| Compound | Space group | Functional | Result |
|---|---|---|---|
| RbNa$_2$BiCl$_6$ | R3 | r2SCAN+rVV10 | formation energy from the elements -1.82 eV/atom |
| La$_2$Rh$_3$AgGe$_4$ | P-4m2 | r²SCAN | ħω_p 3.97 eV; rms electron group velocity at E$_F$ 4.26 ×10⁵ m/s; ρ·λ 14.2 ×10⁻¹⁶ Ω m²; minimum plasma frequency 2.66 eV; Drude plasma energy (maximum over directions) 4.49 eV; product of bulk resistivity and mean free path (ρ$_{0λ}$) along the optimal axis 11.3 ×10⁻¹⁶ Ω m² |